Simulation summary

Q: What does r2SCAN+rVV10 give for AsBr6K2Tl (space group R3, no. 146)?
A: The As–Br nearest-neighbor distance is 2.66 Å, the Tl–Br nearest-neighbor distance is 3.12 Å and the K–Br nearest-neighbor distance is 3.25 Å.

Q: What does r2SCAN give for Na2OsF6 (sodium osmium fluoride) (space group P-31m, no. 162)?
A: The average Bader volume per Na atom is 8.1 Å^3, the average Bader volume per Os atom is 12.2 Å^3 and the average Bader volume per F atom is 14.9 Å^3.

Q: What does r2SCAN give for NaMn2S4 (sodium manganese sulfide) (space group P2/m, no. 10)?
A: The formation energy is -0.97 eV/atom.

Task: estimate the r2SCAN result for Ba2CeFeO6 (barium cerium iron oxide) (space group Fm-3m, no. 225).
Answer: mean Fe spin magnetic moment including the spin polarization it induces 3.98 μ_B

Task: estimate the r2SCAN result for CsRb2K(TeO3)2 (space group P321).
Answer: bulk/shear modulus ratio 2.33, longitudinal wave velocity 3.00 km s⁻¹, sound velocity v_T (shear mode) 1.57 km s⁻¹, mean sound velocity v_m 1.76 km s⁻¹, Debye temperature θ_D 182 K and amorphous limit of the lattice thermal conductivity 0.42 W/(m K)

Task: estimate the r2SCAN+rVV10 result for BaCdS2 (barium cadmium sulfide) (space group Pnma, no. 62).
Answer: energy above the ground-state hull 12 meV per atom, E_coh per atom 4.06 eV/atom and theoretical density 4.95 g/cm³

Q: What does r2SCAN give for CaPtAgAl5 (space group Imm2)?
A: The bulk modulus B_0 is 90 GPa.

Task: estimate the r2SCAN result for ternary skutterudite Rh2Ge3S3 (space group R-3).
Answer: effective hole mass parallel to the ab plane 0.32 m₀ and c-axis hole effective mass 0.29 m₀

Q: What does r2SCAN + SOC give for ordered GaSb0.5P0.5 (space group P-4m2, no. 115)?
A: The VB split-off energy is 0.45 eV, the valence-band spin splitting Δ_v is 0.00 meV and the conduction-electron spin splitting is 0.00 meV.

Task: estimate the r2SCAN result for Y10Sn4C3 (yttrium tin carbide) (space group I4/mmm, no. 139).
Answer: interband ε_2 at 0.5 eV 29, interband ε_2 at 0.75 eV 10, interband ε_2 at 1 eV 11, interband ε_2 at 1.25 eV 16, interband ε_2 at 1.5 eV 19 and interband ε_2 at 2 eV 16

Task: estimate the r2SCAN result for K2O14Pu3Se2 (space group P-1, no. 2).
Answer: formation energy -2.19 eV/atom

Q: What does r2SCAN give for Mg2ZnSn intermetallic (space group P4/mmm, no. 123)?
A: The unscreened Drude plasma energy is 8.23 eV, the minimum Drude plasma frequency over polarization directions is 7.74 eV, the first (lowest) plasmon energy is 12.71 eV, the Q_LSP (−ε′/ε″) at 633 nm is 0.52, the solar energy absorption of an opaque layer is 24 % and the visible transmittance T_vis at a film thickness of 10 nm is 11 %.